DFT results

Formula	Symmetry	System	experiment	Theory	Remark	Result
ScCuSrTe2S	Cmcm, No. 63	positive charge carriers (holes)	-	r²SCAN+SOC	The undoped crystal's own electrons and holes change the coefficient by 10 μV/K or more up to 10¹⁸ per cm³ at 600 K and up to 10¹⁹ at 900 K, and the second set's often at heavier doping and lower temperature too. Those values hang on the gap, and on giving electrons and holes the same relaxation time. r2SCAN usually makes a gap too narrow. HSE06 gives these bands a gap of 0.90 eV	Seebeck coefficient at 900 K (doping 1e+18 per cm³) 73 μV/K; Seebeck coefficient at 900 K (doping 1e+19 per cm³) 310 μV/K; Seebeck coefficient at 900 K (doping 1e+20 per cm³) 217 μV/K; Seebeck coefficient at 900 K (doping 1e+21 per cm³) 90 μV/K
CoSbS	P213, No. 198	at a temperature of 600 K	-	DFT (r2SCAN)	-	lattice thermal conductivity 6.8 W/(m K); isotopically pure lattice thermal conductivity 6.8 W/(m K); lattice thermal conductivity in 100 nm grains 4.6 W/(m K); lattice thermal diffusivity 2.8 mm²/s; isochoric heat capacity 2.44 MJ/(m³ K); heat capacity weighted anharmonic linewidth percent of frequency 0.91
In2Ag2SiSe6	Cc, No. 9	positive charge carriers (holes)	-	HSE06+SOC	-	Seebeck coefficient at 300 K (doping 1e+18 per cm³) 506 μV/K; Seebeck coefficient at 300 K (doping 1e+19 per cm³) 312 μV/K; Seebeck coefficient at 300 K (doping 1e+20 per cm³) 152 μV/K; Seebeck coefficient at 300 K (doping 1e+21 per cm³) 68 μV/K
Cs2NaBiCl6	Fm-3m	electrons	-	r²SCAN+SOC	-	highest power factor over relaxation time (with a coefficient of at least 100 microvolt per K, 300 K) 6.8 ×10¹⁰ W/(m K² s)
Na3BO3	P21/c, No. 14	conduction electrons	-	r²SCAN+SOC	-	highest power factor over relaxation time (300 K) 3.0 ×10¹⁰ W/(m K² s); highest power factor over relaxation time (600 K) 8.3 ×10¹⁰ W/(m K² s); highest power factor over relaxation time (900 K) 15 ×10¹⁰ W/(m K² s)
SnZrRu2	Fm-3m, No. 225	at a temperature of 600 K	-	DFT (r2SCAN)	-	frequency below which heat is carried (50%) 124 cm-1; frequency below which heat is carried (90%) 193 cm-1
Ga2Te3	Cc, No. 9	-	Ga2Te3 (F-43m): cohesive energy 3.04 eV per atom (heats of formation), formation enthalpy -193 kJ/mol, or -0.40006 eV/atom (298 K, calorimetry); Ga2Te3 (α, F-43m): density 5.57 g/cm³ (300 K)	r²SCAN+rVV10	-	energy above hull 0.0 meV/atom; cohesive energy 3.10 eV/atom; density 5.56 g/cm³; formation energy with spin-orbit coupling -0.375 eV/atom
TaAg3Se2S2	Cmm2, No. 35	conduction electrons	-	r²SCAN+SOC	-	Seebeck coefficient at 900 K (doping 1e+18 per cm³) -742 μV/K; Seebeck coefficient at 900 K (doping 1e+19 per cm³) -543 μV/K; Seebeck coefficient at 900 K (doping 1e+20 per cm³) -345 μV/K; Seebeck coefficient at 900 K (doping 1e+21 per cm³) -147 μV/K